compound & space group & method & remark & enthalpy of formation [eV atom⁻¹] & experiment \\
\hline
NiZrGe4 & P4/mmm & RPA@r²SCAN & doubtful: it includes the strain energy of another functional's geometry & -0.2 & - \\
Al4Co3Pt & P4/mmm & GGA-PBEsol & - & -0.7 & - \\
Al7As3Sb4 & R3m & GGA-PBEsol & - & -0.2 & - \\
RhK3ClF5 & Cm & HSE & - & -2.4 & - \\
Pd2Pt2Ca2P3 & I-4m2 & HSE & - & -1.1 & - \\
Zr4C2NO & Imma & HSE & doubtful: it includes the strain energy of another functional's geometry & -1.7 & - \\
TiZr3S & Pm-3m & HSE & doubtful: it includes the strain energy of another functional's geometry & -0.5 & - \\
Fe5NiRh4 & P3m1 & PET-OMat-S (machine-learned potential) & - & 0.1 & - \\
AuCuSc3 & P2/m & vdW-DF3-opt2 & - & -0.4 & - \\
Ag3Rh3Ir6Al4 & Cm & vdW-DF2 & doubtful: it includes the strain energy of another functional's geometry & -0.1 & - \\
CoFeSn2Zr2 & P42_12 & r²SCAN & doubtful & -0.3 & - \\
anatase (titanium dioxide) & - & rMS-RPBEl & doubtful: it includes the strain energy of another functional's geometry & -2.9 & formation enthalpy -939.7 kJ/mol, or -3.246 eV/atom (anatase, 298 K) \\
KLi2LaI6 & R3 & PBEsol+D3(BJ) & doubtful: it includes the strain energy of another functional's geometry & -1.7 & - \\
Sb2InSn & Cmmm & optB86b-vdW & doubtful: it includes the strain energy of another functional's geometry & 0.0 & - \\
tungsten diboride & R-3m & GGA-PBEsol & - & -0.4 & - \\
ordered GeAs0.5P0.5 & Amm2 & r²SCAN & - & 0.1 & - \\